{"compound": "Sc2IrAl", "space_group": "Fm-3m", "system": "Ta incorporated on the Sc sublattice, 1 out of 16", "method": "rVV10", "remark": "doubtful: it includes the strain energy of another functional's geometry", "substitution energy [eV]": 1.23}